Q: What does PBEsol give for SnGe<sub>2</sub>O<sub>6</sub> in C222?
A: The cell parameter a is 5.494 Å, the b lattice parameter is 9.797 Å, the cell parameter along the c axis is 6.124 Å, the mass per unit volume is 3.627 g/cm3 and the average nearest-neighbor distance is 1.760 Å.

Task: estimate the HSE06 result for a nanosheet of Bi<sub>2</sub>InSbTe<sub>6</sub> (remark: doubtful).
Answer: ionization potential (IP) 5.68 eV

Task: estimate the PBE result for CuSe in P63/mmc (started as NiAs type).
Answer: volume 17.3 Å³ per atom

Task: estimate the PBE result for AuCu3-type YIn<sub>3</sub>.
Answer: elastic constant C<sub>44</sub> 26.74 GPa, Poisson's ratio (Voigt–Reuss–Hill average) 0.298, polycrystalline longitudinal sound velocity 3.509 km/s, isotropic aggregate V<sub>S</sub> 1.884 km/s and Debye temperature from elastic wave velocities 213.7 K